DFT results

PbZrHfSiO8 (space group I-4m2) was studied in MACE-MPA-0+D3(BJ) (machine-learned potential) (remark: doubtful: the cell and its end members may not have kept one structure), where its energy of mixing from Zr2PbSiO8 and Hf2PbSiO8 in the I-4m2 structure equals 0.537 meV/atom.